r2SCAN+rVV10 predicts that a Mg atom (bonded to 6 C, and to 2 O of the surface) of intact adsorbed MgCp2 on hydroxyl-covered monoclinic HfO2(-111) with OH densities of 2.3 nm⁻² (terminal) and 2.3 nm⁻² (bridging) (coverage 0.76 per nm²) (remark: partly dissociated, with a bond stretched by over 18%) has a smallest bonded Mg–C distance of 2.34 Å, a length of the longest magnesium–carbon bond of 2.55 Å, a min. Mg-O bond length (to surface) of 2.03 Å, a longest Mg–O bond length to the surface of 2.09 Å and a z coordinate relative to the highest non-hydrogen atom of the slab without adsorbate of 0.9 Å.